DFT results

We ran r2SCAN+rVV10 on chalcopyrite silver thioaluminate (No. 122) (NSP calculation) and found that its ρ_calc is 3.94 g/cc and its atomisation energy per atom is 4.17 eV atom⁻¹. In experiments on AgAlS2 (chalcopyrite, I-42d), the density is 3.94 g/cm³.
We ran DFT-r2SCAN on the point defect Al(i) in HgCd5O6 (No. 12) and found that its voltage on addition of one Al atom is 0.67 V, its relaxation volume of one Al interstitial is 45.2 Å³ and its total magnetic moment of the cell with one extra Al atom relative to the pristine cell is 0.00 Bohr magnetons.
We ran DFT-r2SCAN on the (110) surface of Tl2Pt2O7 (Fd-3m) and found that its ionization potential is 5.96 eV.
We ran DFT-r2SCAN on TeF4 (P212121) and found that its formation energy per atom is -2.23 eV atom⁻¹. As measured, it has a formation enthalpy of -1032.2 kJ/mol, or -2.1396 eV/atom (298 K).
We ran r2SCAN+rVV10 on SrCuBi(10-13) (No. 194) and found that its surface energy per unit area is 0.87 J/m^2.
We ran r2SCAN+rVV10 on Tm4Zr3O12 (No. 2) and found that its compression modulus is 182 GPa.
When the point defect V(Tb)^0 in TbPtSn (No. 189) (Tb-rich) is calculated with DFT-r2SCAN, the formation energy E_f is 3.65 eV.
When monoclinic hafnium(IV) oxide is calculated with derived from HSE06, and from the study of self-trapping (r2SCAN, with the carrier's self-interaction removed), with any spin-orbit correction, the computed band gap (including any spin-orbit correction) minus the self-trapped electron level depth is 4.88 eV.
We ran DFT-r2SCAN on a neutral Cu vacancy in SrPdCu (Pnma) (Cu-rich) and found that its formation energy E_f is 0.30 eV.
When Cu16Cd7SnSi8S32 (Cm) is calculated with DFT-HSE06, the computed energy band gap is 2.23 eV.
When LiTi7N8 (No. 47) is calculated with DFT-r2SCAN, the ρ_calc is 5.03 g/cc, the E_compound − E_competing phases is 14 meV per atom, the atomisation energy per atom is 6.39 eV atom⁻¹ and the total DOS at the Fermi energy is 0.34 per eV per atom.
When DyNiAl2 (No. 63) is calculated with DFT-r2SCAN, the compression modulus is 99 GPa.
When BaFe2O(PO4)2 (No. 62) is calculated with r2SCAN+U, the cell volume per atom is 13.5 Å³ per atom.
We ran RPBE on TiW7(110) (No. 229) (slab: large) and found that its E_ads(H) from RPBE is -0.81 eV, its OH adsorption energy (RPBE) is -1.274 eV and its H adsorption energy minus OH adsorption energy (RPBE) is 0.47 eV.
When Ti3NbAl2(11-20) (No. 164) is calculated with DFT-r2SCAN (remark: on (11−20), N next to Nb and Ti, H to Al and Ti), the adsorption energy ΔE_ads of NH3 dissociated into neighboring fragments, calculated with r2SCAN is -2.01 eV.
We ran r2SCAN+rVV10, without spin-orbit coupling, averaged at 300 K, over all directions on Sr2Cu2CoO2Se2 (I4/mmm) and found that its average hole effective mass is 1.89 m_e.
We ran DFT-r2SCAN on the point defect V(S)^0 in 2H-LiNbS2 (No. 194) (S-rich) and found that its formation energy E_f is 3.96 eV.
We ran DFT-r2SCAN on hexagonal zinc telluride (No. 186) and found that its electronic dielectric permittivity ε_el (r2SCAN meta-GGA) is 7.66. Measurements on ZnTe (zincblende, F-43m) find an electronic permittivity of 7.3.
We ran r2SCAN+rVV10 on Ra4SnSiS8 (No. 26) and found that its formation energy per atom is -1.75 eV atom⁻¹.
We ran DFT-r2SCAN on Tb18DyOs35Si36 (No. 5) and found that its cell volume per atom is 16.9 Å³ per atom.
We ran DFT-r2SCAN on ScMn6Si6 (No. 191) and found that its cell volume per atom is 13.0 Å³ per atom.
We ran DFT-HSE06 on La2TiO5 (No. 62) and found that its net magnetic moment μ is 0.00 μB/atom.
When rhombohedral Bi2Te3 (R-3m) is calculated with r2SCAN+D4, the ρ_calc is 7.51 g/cc. Measurements on Bi2Te3 (R-3m) find a density of 7.7 g/cm³ (300 K).
When Hf2Ni3Si(10-11) (No. 166) (NSP calculation) is calculated with DFT-r2SCAN, the surface energy per unit area is 2.22 J/m^2.
When Cr2Ir(211) (No. 227) (NSP calculation) is calculated with DFT-r2SCAN, the surface energy per unit area is 3.42 J/m^2.
When AgZn16Si15O48 (No. 1) is calculated with DFT-r2SCAN, the net magnetic moment μ is 0.04 μB/atom.
When Y4In2O(010) (No. 11) is calculated with r2SCAN+rVV10, the electron work function is 2.76 eV.
We ran DFT-r2SCAN on the (10-10) surface of IrGe4 (P3121) and found that its surface energy per unit area is 1.10 J/m^2.
When Y2Co2Ga (No. 71) (NSP calculation) is calculated with DFT-r2SCAN, the computed energy band gap is 0.00 eV.
We ran DFT-r2SCAN on kappa-phase Hf9Mo4S and found that its net magnetic moment μ is 0.00 μB/atom.
When Hf8C3N4(001) (No. 12) is calculated with DFT-r2SCAN (remark: on the Hf4CN3 side of (001), next to C and Hf), the H2 dissociation barrier relative to the adsorbed molecule at the r2SCAN level is 0.26 eV, the DFT-r2SCAN reaction barrier for H2 dissociation starting from the free molecule and clean surface is 0.07 eV, the adsorption energy ΔE_ads of H2 dissociated into neighboring fragments, calculated with r2SCAN is -0.35 eV and the transition-state energy E_TS for dissociative adsorption of H2 (r²SCAN) is 0.07 eV.
When Ge4Te3Se (No. 160) is calculated with DFT-r2SCAN, the electronic dielectric permittivity ε_el (r2SCAN meta-GGA) is 36.11.